Computed values

r²SCAN+rVV10 run on polar Pca2₁ Hf0.5Zr0.5O2 containing Al on 6.25% of cation sites together with compensating O-site vacancies on 1.56% of O sites, one Hf15Zr15Al2O63 quasi-random supercell as a single-domain (001) film, equibiaxial strain of +1%, Voigt axes set with 1 on the long axis and 3 on the polarization vector counted from the fluorite structure (remark: not checked against measurements) finished: piezoelectric constant d33,f of a clamped film (along its normal) = -3.92 pm/V
HSE06 + Boltzmann transport with a constant mean free path run on Ti2CdC [P63/mmc], r2SCAN structure (remark: not checked against measurements) finished: transverse orbital magnetoresistance Δρ/ρ (averaged over three axes, with field times mean free path at 100 T nm) = 0.90 %, transverse orbital magnetoresistance Δρ/ρ (averaged over three axes, with field times mean free path at 1000 T nm) = 43 %, longitudinal orbital magnetoresistance Δρ/ρ (averaged over three axes, with field times mean free path at 100 T nm) = 0.37 %, longitudinal orbital magnetoresistance Δρ/ρ (averaged over three axes, with field times mean free path at 1000 T nm) = 6.8 %
r²SCAN run on low-density amorphous InGaZnO4 (4.75 g/cm³), Zn atom (bonded to 4 O; 3.47 Å from the defect) at interstitial H (charge -1; as H on metal; nearest metals Zn at 1.7 Å, In at 1.9 Å, In at 3.4 Å, Zn at 3.5 Å and Ga at 3.5 Å) (remark: not checked against measurements; a learned potential made the glass; usually not the lowest form at this charge; includes a lasting rearrangement of the glass; without the cell's charged background, about 0.2 eV higher per unit of positive charge; with the core hole its sign may differ) finished: initial-state Zn 1s binding-energy shift (relative to its element's mean in the defect-free film) = -0.86 eV, initial-state Zn 1s binding-energy shift (relative to the same atom without the defect) = -0.20 eV
PBEsol + Boltzmann transport with a constant mean free path run on LiSr2Ge3 [Fddd, orthorhombic], r²SCAN geometry, a < b < c setting (remark: the same calculation in r2SCAN missed its lab check; so anisotropic that a polycrystal's value can lie far from the mean) finished: apparent carrier density from the size of the mean Hall coefficient at 295 K = 0.467 ×10²² cm⁻³, Hall mobility at 295 K per nm of mean free path = 1.20 cm²/(V s)
PBEsol + dilute-defect thermodynamics run on Al3Ni [Pnma, orthorhombic], Al excess of 0.2 at.% (remark: the same calculation in r2SCAN missed its lab check on diffusion in compounds; a lower path may exist) finished: effective activation energy at 300 °C of diffusion by the Al antisite-vacancy pair, formation plus migration (along b) = 2.32 eV, effective activation energy at 300 °C of diffusion by the Ni antisite-vacancy pair, formation plus migration (along b) = 5.34 eV
B2GP-PLYP-D3(BJ)//ωB97X-D3(BJ) run on the gas-phase dissociative ionization e⁻ + Ru(CO)3(tBu-dad) → Ru(CO)3 + tBu-dad⁺ + 2 e⁻, tBu-dad: 1,4-di-tert-butyl-1,4-diazabutadiene (remark: not checked against measurements; spin-contaminated) finished: thermochemical threshold energy at 0 K = 10.96 eV
HSE06-D3(BJ) on r²SCAN+rVV10 geometries run on one O2 molecule on free-standing monolayer 1H-WS2 with two S vacancies, one in each face and as close as they can be (remark: r2SCAN+rVV10 missed its lab check on the few such cases measured; the molecule can also react with the sheet) finished: adsorption energy (in its physisorption well, negative if bound) = -0.151 eV
r²SCAN-D4/SMD//B3LYP-D4 run on aqueous SiF3-OSiH3 + H2SO4 reaction (Si–O cleavage, SiO2 cluster model), explicit solvation by 3 extra waters, 1 molar etchant in preassociated form, associative channel (remark: this method missed its lab check; in ωB97M-V/SMD it lies below a neighboring minimum, so is no barrier from that side) finished: Gibbs energy of the first transition state relative to the separated reactants (Si-O forms, 25 °C) = 40.7 kJ/mol, Gibbs energy of the second transition state relative to the separated reactants (H transfer, 25 °C) = 53.7 kJ/mol
PBEsol on HSE06 geometries run on Si-I, substitutional Au impurity paired with a substitutional C impurity (AuSi–CSi), charge 0, spin 1/2, about Cs symmetry, nucleus: Si with 4 Si at 2.36 Å, 3.87 Å from the atom with the most spin finished: net spin on the atom (in its Voronoi cell) = 0.022 electrons
r²SCAN run on amorphous In-Ga-Zn oxide (In:Ga:Zn = 2:1:1), O atom (bonded to 1 In and 3 Zn; 3.12 Å from the defect) at an O vacancy (charge 0; the missing O was bonded to 1 In, 1 Ga and 2 Zn; nearest metals In at 1.5 Å, Ga at 1.8 Å, Zn at 1.8 Å, Zn at 2.8 Å and Ga at 3.7 Å) (remark: not checked against measurements; a learned potential made the glass; with the core hole its sign may differ) finished: initial-state O 1s binding-energy shift (relative to its element's mean in the defect-free film) = -0.02 eV, initial-state O 1s binding-energy shift (relative to the same atom without the defect) = -0.11 eV
rev-vdW-DF2 run on Si-terminated MoSi2(10-11) slab (hexagonal bulk structure) with MoH adsorbed (remark: this method missed its lab check) finished: formation energy (against Mo(s) and H2(g)) = 0.84 eV
ωB97M-V//r²SCAN+rVV10 run on CaF2 (111) surface, reaction Ca* + 2 F* + SiBr4(g) → Ca vacancy + CaFBr(g) + SiFBr3(g) at a top Ca atom (originally bonded to 7 F), 1.52 nm^2 surface supercell (remark: r2SCAN+rVV10 missed its lab check on which materials etch) finished: overall reaction energy per atom removed = 5.70 eV
r²SCAN ΔSCF on r²SCAN+rVV10 geometries run on clean NiSi(010) (Pnma setting, b the shortest axis), Si atom (bonded to 2 H and I, and to Si of the surface) of intact adsorbed SiH2I2, adsorption density 0.89 nm⁻² (remark: its lab check passed, but had no case like this; the thin slab distorts; the surface is metastable, as it has a lower form; partly dissociated, with a bond stretched by over 18%; at best metastable, as a reacted form is lower) finished: core-level Si 2p3/2 binding energy (from the Fermi level, calibrated to one measured line) = 100.43 eV, core-level Si 2p3/2 binding-energy shift (relative to the substrate's own line) = 0.86 eV, initial-state part of the Si 2p3/2 shift (relative to the substrate's own line) = 0.32 eV, final-state (screening) part of the Si 2p3/2 shift (relative to the substrate's own line) = 0.54 eV
r²SCAN on r²SCAN+rVV10 geometries run on a-SiO2, reaction Si-O + H2 → Si-H + H-O of one molecule with one Si-O bond, for one 1.64 Å Si–O bond selected for low product energy, attacked Si coordinated by 4 O, leaving O by 2 Si, Si–O–Si angle 157° (remark: the same calculation in r2SCAN+rVV10 missed its lab check on reaction energies; a learned potential made the glass) finished: reaction energy (from the free gas and the empty glass, negative if favourable) = 0.36 eV
ωB97X-D3(BJ) run on gaseous ZrCl(NH2)3⁻, doublet, anion of: triamidochlorozirconium (remark: the ion is at best metastable) finished: Hirshfeld spin population on each amido ligand = 0.03
CCSD(T)//ωB97X-D3(BJ) run on the gas-phase dissociative ionization e⁻ + IrClBr3 → IrBr3 + Cl⁺ + 2 e⁻ (remark: not checked against measurements; a ground state's spin is unsure) finished: thermochemical threshold energy at 0 K = 15.10 eV